DFT results

## a-InGaZnO₄ (low density, 5.53 g/cc), O atom (bonded to 2 In and 1 Ga at 1.83 to 2.14 Å), non-defective cell, melt-quench realization 5
HSE06 on r²SCAN geometries results
remark: such values missed their lab check; a learned potential made the glass
electric quadrupole coupling constant C_Q of the O-17 nucleus: 3.96 MHz

## amorphous oxide with a metal composition of In:Ga:Zn = 2:1:1, O atom (bonded to 2 In and 1 Ga; 3.68 Å from the defect) at interstitial H (charge -1; as H on metal; nearest metals In at 1.8 Å, Ga at 2.6 Å, Zn at 2.7 Å, Zn at 2.7 Å and In at 2.7 Å)
r²SCAN results
remark: such values missed their lab check; a learned potential made the glass; usually not the lowest form at this charge; includes a lasting rearrangement of the glass
electric quadrupole coupling constant C_Q of the O-17 nucleus: 5.02 MHz
asymmetry parameter η of the electric field gradient tensor: 0.85